DFT results

| formula | symmetry | case | theory | remark | result |
|---|---|---|---|---|---|
| zinc-blende Si0.5Ge0.5 | F-43m, No. 216 | Ga-H pair (Ga_Si–H_i), an ordered alloy, charge -1, spin 1/2, about Cs symmetry, nucleus: Ge with 4 Si at 2.39 to 2.40 Å, 5.8 Å from the atom with the most spin, mean of 2 alike | HSE06 hybrid DFT | this charge is never the stable one; probably depends on the cell's size; the isotropic part lacks core polarization | isotropic hyperfine coupling A_iso of the ⁷³Ge nucleus -17.7 MHz; b(⁷³Ge) (hyperfine tensor with A∥ = a + 2b) -0.25 MHz |
| reaction HfCp(NH)* + H* → Hf(NH)* + CpH* on Hf/N-terminated HfN(100) | - | - | rev-vdW-DF2 | this method puts whole depositions too far uphill | reaction energy with each species adsorbed separately 1.63 eV |
| a-InGaZnO (In:Ga:Zn = 2:1:2) | - | Ga atom (bonded to 4 O at 1.83 to 1.91 Å), sample 6, generated by quenching, no defect introduced | r2SCAN meta-GGA | such values missed their lab check; a learned potential made the glass | ⁷¹Ga NMR quadrupolar coupling parameter C_Q -14.1 MHz; η (EFG) 0.81 |
| α-Al2O3 | R-3c, No. 167 | As interstitial (As_i), charge state +3 | PBEsol (partly with r²SCAN force constants) + T-matrix | not checked against measurements; the defect's scattering is probably a little low; a charged defect's resonance can depend on the cell's size | lowest phonon scattering resonance frequency (sharp or broad) from phase-shift analysis 4.9 THz |
| a-HfO2/a-InGa3Zn2O8 stack | - | Hf atom (bonded to 6 O at 2.02 to 2.32 Å and 2 F at 2.14 to 2.50 Å; bonded to the added F; 0.2 Å into the amorphous HfO2 from the interface) at an O vacancy with added 2 F (charge 0; 0.2 Å into the amorphous HfO2 from the interface) in a stack | r²SCAN ΔSCF on HSE06 geometries | atoms' shifts narrowly missed their lab check; one small model of the interface; includes a wider rearrangement of the stack; a lower structure may be missing; the frozen core made Hf's shifts 21% too large in test molecules | Hf 4f core-level shift relative to the same atom in the defect-free structure 0.46 eV |
| the reaction Al(CH3CH(CH2)CH3)3* → Al(CH3CH(CH2)CH3)2* + CH3CH(CH2)CH3* on Al/Ni-terminated NiAl(110) precovered with 1.2 iPr-dad per nm² | - | 1.64 nm² cell, iPr-dad: 1,4-diisopropyl-1,4-diazabutadiene | r²SCAN+rVV10//rev-vdW-DF2 | the same calculation in rev-vdW-DF2 missed its lab check on clean surfaces' barriers; it binds differently on the clean surface | transition-state energy relative to that on the clean surface, both referenced to the gas phase 0.50 eV |
| Pca2₁ Hf0.5Zr0.5O2 with 6.25% Ca on cation sites, compensated by vacancies on 3.12% of O sites | - | (001) film under +2% biaxial strain, one quasirandom Hf15Zr15Ca2O62 supercell, lowest of the unconstrained polarization-reversal paths found, 32 f.u. reversed | r²SCAN+rVV10 | not checked against measurements; its saddle is one of uniform reversal | ΔEsw (switching barrier) 32.0 meV per formula unit |
| (0001)-oriented β-Si3N4 with 6.0 NH2 and 6.0 NH surface species per nm² | - | band of the N-C stretch of CH2 bonded to C and N (mixed with the C-C stretch of CH3 bonded to C; rock of CH3 bonded to C; the lower in wavenumber of 2 such; one mode per cell) at the reacting site before the step N-Hf(NH2)(NEtMe)2* + NH3 → N-Hf(NH2)2(NEtMe)* + HNEtMe (earlier: Hf(NEtMe)4 binds at N-H and loses NEtMe as HNEtMe, then NH3 replaces the grafted group's NEtMe with NH2, releasing HNEtMe), simulation cell of 1.5 nm² | GGA-PBEsol | not checked against measurements; rough, from few k-points | IR intensity per cell summed over both in-plane directions 7.8 km/mol |
| hexagonal MoC | P-6m2, No. 187 | interstitial Rh diffusion | PBEsol on r²SCAN geometries | not checked against measurements | migration barrier within the (001) plane 1.06 eV; upper-bound activation energy for migration in three dimensions 3.15 eV; solution energy at the highest saddle point, relative to bulk Rh 9.93 eV; true interstitial energy above the ground-state configuration on a host lattice site 0.36 eV; activation energy for migration as a true interstitial, with no stop on a host atom's site 2.79 eV |
| the reaction CH2C(CH)CH2* → CH2C(C)CH2* + H* on Al-terminated Ni2Al3(10-11) | - | - | optB88-vdW//rev-vdW-DF2 | the same calculation in rev-vdW-DF2 missed its lab check | activation barrier relative to the adsorbed reactant 1.70 eV |
| amorphous In-Ga-Zn oxide (In:Ga:Zn = 10:1:1) | - | O atom (bonded to 4 In at 2.11 to 2.31 Å), defect-free, quenched sample 6 | r2SCAN meta-GGA | such values missed their lab check; a learned potential made the glass | NQCC C_Q for ¹⁷O -2.07 MHz; η (EFG) 0.55 |
| Ge(111), with one H on each top Ge atom | - | band of the symmetric N-C stretch of CH3 bonded to N (3 modes per cell) at the reacting site after the step Ge-H* + Hf(NMe2)4 → Ge-Hf(NMe2)3* + HNMe2, 1.2 nm² cell | GGA-PBEsol | not checked against measurements; the product may have lower forms | IIR per cell (E ⊥ surface) 8.0 km/mol |